First-principles data

We ran PET-OMat-S (machine-learned potential) on tetragonal perovskite barium metatitanate (+2% equibiaxial strain in (001), other strain components zero) and found that its lowest ω_opt(Γ) (< 0 if imaginary) is -238.0 cm⁻¹.
When WSSe in P-6m2, no. 187 is calculated with GFN1-xTB (tight binding), the lowest ω_opt(Γ) (< 0 if imaginary) is 16.21 cm⁻¹.
When a sheet of PtS2 is calculated with DFT (PBE), the lowest ω_opt(Γ) (< 0 if imaginary) is 286.4 cm⁻¹.
We ran PET-MAD-S 1.6 (machine-learned potential) on B12PbSn in P4/mmm, no. 123 and found that its lowest ω_opt(Γ) (< 0 if imaginary) is -58.96 cm⁻¹.
When AlB2-type yttrium diboride ((0001)-plane biaxial strain: +0.8%) is calculated with DFT (PBEsol), the lowest ω_opt(Γ) (< 0 if imaginary) is 355.4 cm⁻¹.
We ran DFT (PBEsol) on SnSi5N8 in R-3m and found that its lowest ω_opt(Γ) (< 0 if imaginary) is 175.0 cm⁻¹, its average high-frequency dielectric constant is 5.689, its long-wavelength index of refraction (isotropic average) is 2.385 and its extraordinary minus ordinary refractive index is 0.070.
We ran SCAN on Li2NaAs in Fm-3m, no. 225 and found that its lowest ω_opt(Γ) (< 0 if imaginary) is 164.6 cm⁻¹.
We ran DFT (PBE) on cuprite (red copper oxide) and found that its lowest ω_opt(Γ) (< 0 if imaginary) is 62.59 cm⁻¹.
When In2GaSb3 in I-4m2, no. 119 is calculated with DFT (r2SCAN) (remark: doubtful: the result may have an error that comes from the set-up or the analysis), the lowest ω_opt(Γ) (< 0 if imaginary) is -31.29 cm⁻¹.
When Au2CuSn in P-6m2, no. 187 is calculated with PET-OMat-S (machine-learned potential) (remark: doubtful: it relaxed to a cell whose proportions differ from the given one's by over 8%), the lowest ω_opt(Γ) (< 0 if imaginary) is 63.96 cm⁻¹.
We ran EAM (force field) on gamma-CuTi-type ZrAg (remark: doubtful: it relaxed to a cell whose proportions differ from the given one's by over 8%) and found that its lowest ω_opt(Γ) (< 0 if imaginary) is 116.5 cm⁻¹.
We ran GFN1-xTB (tight binding) on CuPt-ordered Ga0.5Al0.5As in R3m, no. 160 and found that its lowest ω_opt(Γ) (< 0 if imaginary) is 44.18 cm⁻¹.
When PdCuSn2 in P-3m1, no. 164 is calculated with SevenNet-0 (machine-learned potential), the lowest ω_opt(Γ) (< 0 if imaginary) is 91.71 cm⁻¹.
When KScO2 in R-3m, no. 166 (-1.5% axial strain in the [1-100] direction) is calculated with PET-MAD-S 1.6 (machine-learned potential), the lowest ω_opt(Γ) (< 0 if imaginary) is 122.4 cm⁻¹.
We ran vdW-DF2 on gold diantimonide in Pa-3, no. 205 and found that its lowest ω_opt(Γ) (< 0 if imaginary) is 40.51 cm⁻¹.
When BiSbSeTe2 in R3m, no. 160 ((0001)-plane biaxial strain: +1.2%) is calculated with PBE+D3(BJ), the lowest ω_opt(Γ) (< 0 if imaginary) is 44.99 cm⁻¹.